Simulation summary

rev-vdW-DF2 predicts that LaCuSb [P-6m2] has a formation enthalpy of -0.79 eV per atom.
RPA@PBEsol predicts that SnCo2Sc [Fm-3m, no. 225] (remark: doubtful: it includes the strain energy of another functional's geometry) has a formation enthalpy of -0.40 eV per atom.
r²SCAN+rVV10 predicts that Ni2PtSi2 [P4/mbm, no. 127] (remark: doubtful: it includes the strain energy of another functional's geometry) has a formation enthalpy of -0.51 eV per atom.
SCAN gives AlPd3 [I4/mmm, no. 139] (remark: doubtful: it includes the strain energy of another functional's geometry) a formation enthalpy of -0.67 eV per atom.
WC gives TaGe [Pnma] (remark: doubtful: it includes the strain energy of another functional's geometry) a formation enthalpy of -0.10 eV per atom.
r²SCAN+SOC gives MgZrSc2 [Pmm2, no. 25] a formation enthalpy of 0.05 eV per atom.
GGA-PBEsol gives CaAlBiO [P63mc] a formation enthalpy of -1.51 eV per atom.
revTPSS predicts that YLaO4 [Cm, no. 8] has a formation enthalpy of -2.96 eV per atom.
r²SCAN+SOC predicts that NbScP2 [R-3m, no. 166] has a formation enthalpy of -1.25 eV per atom.
MACE-MPA-0 (machine-learned potential) gives AuKP2 [Cm, no. 8] a formation enthalpy of -0.34 eV per atom.
HSE predicts that ordered Fe2Sb0.5As0.5 [Imma, no. 74] has a formation enthalpy of -0.02 eV per atom.
GGA-PBEsol gives Hg2Li2Fr2Te3Se [C2, no. 5] a formation enthalpy of -0.79 eV per atom.
GGA-PBEsol predicts that AlAuMg2Te4 [I-42m, no. 121] has a formation enthalpy of -0.52 eV per atom.
HSE gives ZnAuSr [Imma, no. 74] (remark: doubtful: it includes the strain energy of another functional's geometry) a formation enthalpy of -0.40 eV per atom.
N12 gives CaAg2O4 [I4_1/a, no. 88] a formation enthalpy of -0.89 eV per atom.
MACE-MPA-0 (machine-learned potential) predicts that ordered Na0.5Li1.5Te [P-4m2, no. 115] has a formation enthalpy of -1.00 eV per atom.
GGA-PBEsol predicts that Ga2TaTi3C2 [P3m1, no. 156] has a formation enthalpy of -0.80 eV per atom.
GGA-PBEsol predicts that NbTiHfN3 [I4mm, no. 107] has a formation enthalpy of -1.65 eV per atom.
r²SCAN+SOC gives BeCu2SnS4 [I-4] a formation enthalpy of -0.64 eV per atom.
GGA-PBEsol predicts that In3Sc2YTeS5 [Cm, no. 8] has a formation enthalpy of -1.29 eV per atom.
r²SCAN gives TaVCN [Imm2] a formation enthalpy of -0.75 eV per atom.
GGA-PBEsol predicts that YAg2In4 [P4/mmm] has a formation enthalpy of -0.27 eV per atom.
SCAN gives Sn2LaMg [P4/mmm, no. 123] a formation enthalpy of -0.63 eV per atom.
r²SCAN predicts that La4Ba3S9 [R3, no. 146] has a formation enthalpy of -2.43 eV per atom.
PET-MAD-S 1.6 (machine-learned potential) predicts that AgKCl2 [P-4m2, no. 115] (remark: doubtful) has a formation enthalpy of -1.40 eV per atom.
GGA-PBEsol gives MoAl [Cmmm] a formation enthalpy of -0.12 eV per atom.
r²SCAN+D3(BJ)-ATM gives LaSrAsS [R3m, no. 160] a formation enthalpy of -2.13 eV per atom.
AM05 gives Ga2Ru3Sr [P6/mmm, no. 191] a formation enthalpy of -0.04 eV per atom.
r²SCAN+D3(BJ)-ATM predicts that VAl3O4Cl4 [Fmm2, no. 42] has a formation enthalpy of -2.56 eV per atom.
r²SCAN gives PtVSSe3 [Pm, no. 6] (remark: doubtful: it includes the strain energy of another functional's geometry) a formation enthalpy of -0.63 eV per atom.
r²SCAN predicts that ordered AgCl0.75Br0.25 [I-42m, no. 121] has a formation enthalpy of -0.57 eV per atom.
PET-OMat-S (machine-learned potential) predicts that Sn4In2Pd3Ni3 [Imm2, no. 44] has a formation enthalpy of -0.35 eV per atom.